crystal; space group; case; method; remark; result; experiment
NaScIn2Cl6; R3; In_i^{0} defect, pure-element reservoirs, 30-atom supercell; r2SCAN; -; formation energy 1.73 eV; -
(010)-oriented TiNiSi-type MnCoGe surface; -; film thickness 7.4 Å; r2SCAN; -; surface energy 1.81 J/m^2; -
La4As3Se; P2/c; As_Se^{0} defect, supercell size: 32 atoms; r²SCAN+D4; -; D(E) averaged from about 0.4 eV below to about 0.4 eV above EF 0.242 states/eV per atom; -
KGeH3; P2_1/m; -; PET-OMAD-S (machine-learned potential); -; formation enthalpy -0.15 eV per atom; -
Sr2YScAg2S2Se4; C2/m; -; BLYP; -; mixing energy relative to SrYAgSSe2 and SrScAgSSe2 in the Cmcm structure 1.020 meV atom⁻¹; -
PtPdAgGa; P4mm; Zn_Pt defect, 10% Zn-doped; MS1; -; D(E) averaged from about 0.4 eV below to about 0.4 eV above EF 0.296 states/eV per atom; -
TaW4S8Se2; P1; -; r²SCAN+D3(BJ); -; "length of lattice vector a 3.234 Å; cell parameter along the b axis 6.472 Å; lattice parameter c 14.11 Å"; -
(100)-oriented MgSbSe2Br surface; C2/m; film thickness 13.0 Å; PBEsol; -; calculated lowest direct bandgap 0.893 eV; -
TiRh2; -; (010) film, around 12 Å in thickness; PBEsol; -; "length of lattice vector a 3.714 Å; cell parameter along the b axis 3.820 Å; average nearest-neighbour interatomic distance 2.612 Å; z_max − z_min of the atomic positions 9.779 Å"; -
GaAlS3; -; V_S^{0} defect (next to 2 Al and 1 Ga) in a sheet, supercell size: 20 atoms; PBEsol; doubtful; ionisation energy 6.01 eV; -
GaAlNP; Cm; V_P^{0} defect (site 3 of 3), supercell size: 36 atoms; HSE06; -; "calculated largest energy gap near the Fermi level 0.504 eV; calculated E_LUMO − E_HOMO 0.000 eV"; -
SiC; R3m; sheet, 3 layers; LDA; doubtful; electron affinity (EA) 3.21 eV; SiC (4H, P63mc): electron affinity = 3.2 eV